DFT results

Compound, Space group, Theory, Remark, Formation energy [eV/atom]
PtAg, P-6m2, DFT-HSE06, doubtful: it includes the strain energy of another functional's geometry, -0.09
HgBr3, C2, DFT-HSE06, doubtful: it relaxed to a cell whose proportions differ from the given one's by over 8%, -0.48
monoclinic YIn5O9, No. 8, WC, doubtful: it includes the strain energy of another functional's geometry, -2.02
trigonal BaPb2Te3, No. 164, MS-B86bl, -, -0.85
trigonal GaAl2AsN2, No. 156, PET-OMat-S (machine-learned potential), -, -0.65
tetragonal Ti2Ru3Al, No. 123, DFT-r2SCAN, -, -0.85
NiAsS4, C2/m, rVV10, -, -0.20
Ba4Sr2ZrO8, I4/mmm, DFT-r2SCAN, -, -3.02
rhombohedral Ti2InN, No. 160, MS2, doubtful: it includes the strain energy of another functional's geometry, -1.14
hexagonal LaSF, No. 194, PBEsol+D3(BJ), -, -3.22
tetragonal Fe4Ag5, No. 139, DFT-PBEsol, -, 0.29
tetragonal CsZnTlF4, No. 107, DFT-HSE06, -, -2.40
CuIn3Sb2Te2, P-4m2, DFT-PBEsol, -, -0.13
rhombohedral Sc6YBiO12, No. 148, DFT-r2SCAN, -, -3.40
Ag2InGaSSe3, P1, DFT-PBEsol, -, -0.41
monoclinic CaTl2Br4, No. 12, DFT-r2SCAN, -, -1.66
monoclinic Ag2P2O7, No. 12, DFT-r2SCAN, -, -1.55
orthorhombic Ti4C3O, No. 65, vdW-DF, -, -1.49
WHfS3Se, P3m1, r2SCAN+rVV10, -, -1.13
monoclinic Tl4AgBr3I2, No. 12, DFT-r2SCAN, -, -0.86
tetragonal Mg3Au4Al, No. 123, DFT-r2SCAN, -, -0.54
monoclinic CdSbI, No. 11, r2SCAN+D3(BJ), -, -0.47
cubic Li2TiTeO6, No. 225, mBEEF, -, -2.06
tetragonal AgAl2AsTe2, No. 119, DFT-PBEsol, -, -0.31